Formula; Space group; Case; Method; Remark; Result; observed
Heusler ScCo2Sn; -; at 15 GPa; DFT-HSE06; doubtful; lowest optical phonon frequency at Γ (imaginary shown as negative) 182.7 cm^-1; -
Fe2Co; No. 164; -; SevenNet-l3i5 (machine-learned potential); -; lowest optical phonon frequency at Γ (imaginary shown as negative) 74.40 cm^-1; -
silica (SiO2); No. 5; uniaxial strain ε = +0.75% along [100]; DFT-PBEsol; -; "lowest optical phonon frequency at Γ (imaginary shown as negative) 50.44 cm^-1; relative permittivity ε_r (electronic contribution, averaged over directions) 2.058; polarization-averaged long-wavelength refractive index 1.435"; "unstrained SiO2 (amorphous): electronic permittivity = 2.25; unstrained SiO2 (quartz, P3121): refractive index = 1.553 (at 589.3 nm, 293 K)"
In4BiSb2Se; No. 121; (100) plane strained biaxially by +2%; PET-OMAD-S (machine-learned potential); -; lowest optical phonon frequency at Γ (imaginary shown as negative) 35.34 cm^-1; -
Sn3ZnO4; No. 6; -; DFT-PBEsol; -; lowest optical phonon frequency at Γ (imaginary shown as negative) 26.80 cm^-1; -
Ca2CuGa; No. 225; -; PET-OMat-S (machine-learned potential); -; lowest optical phonon frequency at Γ (imaginary shown as negative) 63.67 cm^-1; -
AgPbP; No. 160; -; DFT-PBEsol; -; lowest optical phonon frequency at Γ (imaginary shown as negative) 43.68 cm^-1; -
HfPt2; No. 63; -; DFT-PBEsol; -; "lowest optical phonon frequency at Γ (imaginary shown as negative) 55.12 cm^-1; electron-phonon coupling parameter 0.787; electron mean free path (EMFP) at 300 K 3.578 nm"; -
zinc selenide (ZnSe); No. 160; (0001) plane strained biaxially by +2%; PET-OMat-S (machine-learned potential); -; lowest optical phonon frequency at Γ (imaginary shown as negative) 43.76 cm^-1; -
ordered In0.75Ga0.25Se0.5S0.5; No. 160; at 1.5 GPa; r2SCAN+D3(BJ); -; lowest optical phonon frequency at Γ (imaginary shown as negative) 25.56 cm^-1; -
MgHg2WN4; No. 121; -; DFT-r2SCAN; -; lowest optical phonon frequency at Γ (imaginary shown as negative) 38.81 cm^-1; -
HfSH2; No. 166; -; PET-OMAD-S+D3(BJ) (machine-learned potential); -; lowest optical phonon frequency at Γ (imaginary shown as negative) 55.87 cm^-1; -
KAg2PSe4; No. 121; fixed KAg2PS4 cell; DFT-PBEsol; -; lowest optical phonon frequency at Γ (imaginary shown as negative) -59.71 cm^-1; -
tellurium (Te); No. 152; uniaxial strain ε = -0.5% along [0001]; PET-OMat-S (machine-learned potential); -; lowest optical phonon frequency at Γ (imaginary shown as negative) 76.26 cm^-1; -
ZrRhBi; F-43m; -; DFT-r2SCAN; -; "lowest optical phonon frequency at Γ (imaginary shown as negative) 158.7 cm^-1; mean κ_lat (T = 300 K) 12.95 W m-1 K-1; directionally averaged lattice thermal conductivity at 300 K without isotope scattering 13.11 W m-1 K-1"; -
HfZr3O8; C222; -; DFT-r2SCAN; -; "lowest optical phonon frequency at Γ (imaginary shown as negative) 116.4 cm^-1; mean κ_lat (T = 300 K) 11.48 W m-1 K-1; directionally averaged lattice thermal conductivity at 300 K without isotope scattering 11.55 W m-1 K-1"; -